Within PBE+D3(BJ), an atomically thin sheet of MoWSe2Te2 [Pmn21] (1-layer-thick film) is found to have a cleavage energy of 0.48 J/m2.